DFT results

* CuGaCr2Se6 [R3], +0.5% uniaxial strain along [0001]: PBEsol mean ε_trans -0.082 %